Calculated properties

At the DFT-PBEsol level, a lead-for-yttrium substitution in scheelite-type O₄VY in I4₁/a, No. 88 (1 of 8 replaced) shows a substitution energy E_sub of 7.84 eV.

At the hybrid DFT (HSE06) level, a gallium-for-mercury substitution in Cd₂HgTe₄Zn in R3m, No. 160 (1 of 4 replaced) shows a substitution energy E_sub of 0.57 eV.

At the hybrid DFT (HSE06) level, a sodium-for-strontium substitution in Ag₂S₂Sr in P3̄m1, No. 164 (1 of 9 replaced) shows a substitution energy E_sub of 3.55 eV.

At the BEEF-vdW level, Li substituting for Pd (next to 2 Cu, 3 In and 7 Pd) in Pd4CuIn in C2/m (1 in 24) (remark: doubtful: it includes the strain energy of another functional's geometry) shows a substitution energy E_sub of -0.59 eV.

At the hybrid DFT (HSE06) level, a phosphorus-for-nitrogen substitution in CaN₂Sn in I4̄2d, No. 122 (1 of 16 replaced) shows a substitution energy E_sub of 0.23 eV.

According to hybrid DFT (HSE06), an antimony-for-tellurium substitution (site 2 of 4) in HgTe₆Zn₅ in R3, No. 146 (1 of 12 replaced) has a substitution energy E_sub of 1.87 eV.

At the DFT (r2SCAN) level, a nickel-for-gold substitution in L12 AuCu₃ in Pm3̄m, No. 221 (1 of 8 replaced) (remark: doubtful) shows a substitution energy E_sub of 0.29 eV.

At the vdW-DF2 level, a titanium-for-scandium substitution in BiSc₂Se in R3̄m, No. 166 (1 of 14 replaced) (remark: doubtful: it includes the strain energy of another functional's geometry) shows a substitution energy E_sub of 1.49 eV.

According to DFT (r2SCAN), Hg substituting for Al in Ni4Cu3Al in Pmm2 (1 in 4) has a substitution energy E_sub of 2.41 eV.

At the r²SCAN+SOC level, Cu substituting for Pd in ZrPd2Au in I4/mmm (1 in 16) (remark: doubtful: it includes the strain energy of another functional's geometry) shows a substitution energy E_sub of 1.06 eV.

According to DFT (LDA), an aluminum-for-gallium substitution (4-fold site) in Ga₃Ni₄SnSr₂ in C222, No. 21 (1 of 9 replaced) (remark: doubtful: it includes the strain energy of another functional's geometry) has a substitution energy E_sub of -0.03 eV.

According to DFT (r2SCAN), a beryllium-for-gallium substitution in TlSe-type GaInTe₂ (1 of 8 replaced) has a substitution energy E_sub of 0.54 eV.

At the DFT (r2SCAN) level, a tellurium-for-phosphorus substitution (site 2 of 4) in Al₇As₄InP₄ in Pm, No. 6 (1 of 16 replaced) (remark: doubtful) shows a substitution energy E_sub of 1.73 eV.

According to DFT-PBEsol, a scandium-for-vanadium substitution in F₅Li₃OV in P1, No. 1 (1 of 4 replaced) has a substitution energy E_sub of -2.17 eV.

According to DFT-PBEsol, a lead-for-tin substitution in PtSn₂Ti₆ in P6̄2m, No. 189 (1 of 6 replaced) has a substitution energy E_sub of 0.90 eV.

At the DFT (LDA) level, a selenium-for-arsenic substitution (next to 4 In) in AlAs₂In₃Sb₂ in Pmm2, No. 25 (1 of 8 replaced) (remark: doubtful: it includes the strain energy of another functional's geometry) shows a substitution energy E_sub of -0.04 eV.

At the MACE-MPA-0 (machine-learned potential) level, a gallium-for-germanium substitution (6-fold site) in CuGe₂Mn₂ in P2/c, No. 13 (1 of 12 replaced) shows a substitution energy E_sub of 0.04 eV.

At the PET-OMat-S (machine-learned potential) level, a vanadium-for-magnesium substitution in NiAs-type MgTe in P6₃/mmc, No. 194 (1 of 36 replaced) shows a substitution energy E_sub of 1.39 eV.

At the hybrid DFT (HSE06) level, a phosphorus-for-arsenic substitution in As₂NRu₂Sr₂ in C2/m, No. 12 (1 of 8 replaced) (remark: doubtful: it includes the strain energy of another functional's geometry) shows a substitution energy E_sub of -0.33 eV.

According to DFT-PBEsol, a tellurium-for-sulfur substitution (site 1 of 2) in CdCu₂S₃SeSi in Cm, No. 8 (1 of 12 replaced) has a substitution energy E_sub of 1.20 eV.

At the DFT (r2SCAN) level, Bi substituting for Sn in kesterite Cu2ZnSnSe4 in I-4 (1 in 4) shows a substitution energy E_sub of 1.00 eV.

At the vdW-DF-cx level, an antimony-for-magnesium substitution (4-fold site) in tetragonal Mg₂O₄Ti (1 of 8 replaced) (remark: doubtful: it includes the strain energy of another functional's geometry) shows a substitution energy E_sub of 6.01 eV.

At the BLYP level, an antimony-for-bismuth substitution in Ba₂BiNbO₆ in C2/m, No. 12 (1 of 4 replaced) (remark: doubtful: it includes the strain energy of another functional's geometry) shows a substitution energy E_sub of -0.08 eV.

According to PET-OMat-S (machine-learned potential), a lead-for-gallium substitution in CrGaPt₆ in P4/mmm, No. 123 (1 of 4 replaced) has a substitution energy E_sub of 1.63 eV.

According to DFT-PBEsol, Ge substituting for C (site 5 of 6) in HfTa2Nb3C6 in P3m1 (1 in 24) has a substitution energy E_sub of 3.45 eV.

According to DFT-PBEsol, a sulfur-for-phosphorus substitution (site 4 of 6) in Al₂GaP₃ in Pm, No. 6 (1 of 12 replaced) has a substitution energy E_sub of 0.29 eV.

At the hybrid DFT (HSE06) level, Rh substituting for Ti in Ti3Sn in Pm-3m (1 in 24) shows a substitution energy E_sub of -0.57 eV.

According to PET-OMat-S (machine-learned potential), an antimony-for-selenium substitution (site 4 of 6) in a sheet of PdSe₆WZr (1 of 18 replaced) has a substitution energy E_sub of 0.70 eV.

According to optPBE-vdW, a cadmium-for-aluminum substitution (site 3 of 3) in Al₃As₆BGa₂ in Cm, No. 8 (1 of 18 replaced) (remark: doubtful: it includes the strain energy of another functional's geometry) has a substitution energy E_sub of 1.44 eV.

According to DFT (LDA), an antimony-for-phosphorus substitution (next to 1 B) in Al₂AsBP₂ in P3m1, No. 156 (1 of 18 replaced) (remark: doubtful: it includes the strain energy of another functional's geometry) has a substitution energy E_sub of 2.12 eV.

At the DFT-PBEsol level, a tantalum-for-titanium substitution (site 3 of 3) in PtSi₄Ti₃ in Pm, No. 6 (1 of 12 replaced) shows a substitution energy E_sub of 0.73 eV.

At the DFT-PBEsol level, an arsenic-for-carbon substitution (site 2 of 2) in 4H-CSi in P6₃mc, No. 186 (1 of 36 replaced) shows a substitution energy E_sub of 3.93 eV.